Computed values

## hafnium diboride (#191), Sn impurity, chemical potentials bounded by the elemental phases or spontaneous vacancy formation, competing compounds not considered
r2SCAN results
remark: this method missed its lab check; may not be converged with the cell's size; this route is in doubt
equilibrium activation energy of diffusion by Hf vacancies, from its most stable site (Hf-rich): 10.45 eV
equilibrium activation energy of diffusion by Hf vacancies, from its most stable site (B-rich): 6.47 eV